{"formula": "Fe2 Mn1 Ni2 Pt1", "sg": "P4mm, no. 99", "xc": "GGA-PBEsol", "remark": "not the ground state", "density of states within about 0.2 eV of the Fermi level [states/eV per atom]": 0.880, "spin polarisation near the Fermi level [%]": -33.48, "shear modulus (Hill average) [GPa]": 91.88, "Young's modulus (Hill average) [GPa]": 237.2, "elastic constant C11 [GPa]": 330.7, "elastic constant C12 [GPa]": 57.62}